Computed values

According to rev-vdW-DF2, an adlayer of Cp on Al/Cu-terminated θ-CuAl2(101) (cell cross-section 1.41 nm^2) has a work function at a coverage of 2.8 per nm² of 4.03 eV, a layer-averaged Bader charge of the adsorbates at a surface density of 2.8 nm⁻² of -0.66 e, a work function at a coverage of 3.6 per nm² of 4.09 eV, a layer-averaged Bader charge of the adsorbates at a surface density of 3.6 nm⁻² of -0.65 e, a work function at a coverage of 4.3 per nm² of 4.34 eV and a layer-averaged Bader charge of the adsorbates at a surface density of 4.3 nm⁻² of -0.68 e.
According to RPBE on rescaled r²SCAN geometries, a free-standing [111] nanowire (d = 0.57 nm) of AlOs in #221 (modeled as a periodic Al5Os5 cell of 10 atoms) (remark: this method missed its lab check on elements' work functions; partly reconstructed from the ideal cut) has a Φ of 4.44 eV.
According to DFT-r2SCAN, a free-standing [001] nanowire (d = 0.86 nm) of palladium monosilicide (PdSi) in #62 (modeled as a periodic Pd12Si12 cell of 24 atoms) (remark: this method missed its lab check on elements' work functions; partly reconstructed from the ideal cut) has a Φ of 4.79 eV.
At the rev-vdW-DF2 level, a Me-amd overlayer on the mixed Al/Ru-terminated (110) face of RuAl (1.77 nm² cell, Me-amd: N,N'-dimethylacetamidinate) shows a work function at a coverage of 2.3 per nm² of 3.07 eV, a layer-averaged Bader charge of the adsorbates at a surface density of 2.3 nm⁻² of -0.46 e, a work function at a coverage of 2.8 per nm² of 2.93 eV, a layer-averaged Bader charge of the adsorbates at a surface density of 2.8 nm⁻² of -0.63 e, a work function at a coverage of 3.4 per nm² of 2.54 eV and a layer-averaged Bader charge of the adsorbates at a surface density of 3.4 nm⁻² of -0.65 e.
At the DFT-r2SCAN level, a free-standing 0.58 nm diameter [2-1-10] nanowire of Pt2Al3 in P-3m1 (7 atoms per repeat, as Al4Pt3) (remark: this method missed its lab check on elements' work functions; magnetic here, unlike the bulk, perhaps spuriously) shows a Φ of 4.41 eV.
At the rev-vdW-DF2//r²SCAN+rVV10 level, initially bare Ru(10-10), after adsorbing 4.4 I per nm² (0.92 nm² cell) (remark: r2SCAN+rVV10 missed its lab check on level shifts; r2SCAN+rVV10's magnetism here may be an artefact) shows an electron work function of 4.79 eV and a work function shift with respect to the unmodified surface of -0.22 eV.
At the rev-vdW-DF2 level, BH/Ir(100) (cell cross-section 1.19 nm^2) shows a work function at a coverage of 14.3 per nm² of 5.53 eV, a layer-averaged Bader charge of the adsorbates at a surface density of 14.3 nm⁻² of 0.23 e, a work function at a coverage of 15.9 per nm² of 5.16 eV, a layer-averaged Bader charge of the adsorbates at a surface density of 15.9 nm⁻² of 0.24 e, a work function at a coverage of 21.0 per nm² of 4.14 eV and a layer-averaged Bader charge of the adsorbates at a surface density of 21.0 nm⁻² of 0.20 e.
At the r²SCAN+rVV10 level, initially bare ZrN(100), after replacing 1.2 N per nm² by 3 F each (0.84 nm^2 surface supercell) shows an electron work function of 3.55 eV and a work function shift with respect to the unmodified surface of 1.26 eV.
At the PBEsol on rescaled r²SCAN geometries level, a free-standing 0.94 nm diameter [100] nanowire of Cu3Al in Pmmn (with the a axis shorter than b, 24 atoms per repeat, as Al6Cu18) (remark: this method missed its lab check on elements' work functions) shows a Φ of 4.47 eV.
According to DFT-r2SCAN, a free-standing (110) slab, 2.94 nm thick, of molybdenum disilicide (MoSi2) in #139 (13 atomic layers thick, top surface covered by an ordered fluorine overlayer at 5.6 atoms nm⁻²) (remark: this method missed its lab check on elements' work functions) has a mean work function φ (upper and lower surfaces) of 4.85 eV.
At the RPBE on rescaled r²SCAN geometries level, a free-standing (0001) slab, 1.9 nm thick, of vanadium disilicide (VSi2) in #180 (9-layer slab) (remark: this method missed its lab check on elements' work functions) shows a Φ of 3.97 eV.
According to rev-vdW-DF2, an adlayer of tmeda on Al-terminated NiAl(100) (1.49 nm² cell, tmeda: tetramethylethylenediamine) (remark: lies above a mixture of thinner and denser layers in rev-vdW-DF2) has a work function at a coverage of 2.0 per nm² of 1.86 eV and a layer-averaged Bader charge of the adsorbates at a surface density of 2.0 nm⁻² of -0.38 e.